First-principles data

formula  symmetry  system  method  calculated energy gap [eV]
monoclinic rubidium potassium copper antimonide (Rb3KCu2Sb2)  Pm, monoclinic  -3.6% [100] uniaxial strain  DD-RSH-CAM  2.04